According to HSE06, V_Ge near the SiO2/Si0.75Ge0.25(001) interface with Si0.75Ge0.25 coherently strained to Si (Si0.75Ge0.25 side of interface 1, d = 2.1 Å, NN = 1 Ge + 3 Si) (remark: one site in one model; one charge is only metastable; not converged with the cell's size; this method missed its lab check) has a trap energy ET − Ev in Si0.75Ge0.25 band-edge reference, vertical transition +2 → +1 of -0.14 eV, an E_relax after vertical transition (+2 → +1) of 0.17 eV and a mass-weighted distortion ΔQ (+2/+1) of 2.1 amu^½ Å.
At the HSE06 level, an O vacancy near the interface of HfO2/SiO2 on Si0.75Ge0.25(001) strained to Si (2.2 Å into the amorphous SiO2 from interface 1, the upper (001) face of Si0.75Ge0.25 against SiO2, at a site bonded to 2 Si) (remark: one site in one model; one charge is only metastable; not converged with the cell's size; this method missed its lab check; includes rebonding) shows a trap energy ET − Ev in Si0.75Ge0.25 band-edge reference, vertical transition +1 → 0 of 1.30 eV, an E_relax after vertical transition (+1 → 0) of 2.42 eV and a mass-weighted distortion ΔQ (+1/0) of 21.0 amu^½ Å.
According to HSE06, a Ge vacancy near the interface of pseudomorphic Si0.75Ge0.25 on Si(001) (3.4 Å into the Si0.75Ge0.25 from interface 1, at a site bonded to 2 Ge + 2 Si) (remark: one site in one model; one charge is only metastable; this method missed its lab check) has a trap energy ET − Ev in Si0.75Ge0.25 band-edge reference, vertical transition +2 → +1 of -0.02 eV, an E_relax after vertical transition (+2 → +1) of 0.11 eV, a trap energy ET − Ev in Si0.75Ge0.25 band-edge reference, vertical transition +1 → +2 of -0.26 eV, an E_relax after vertical transition (+1 → +2) of 0.13 eV and a mass-weighted distortion ΔQ (+2/+1) of 4.4 amu^½ Å.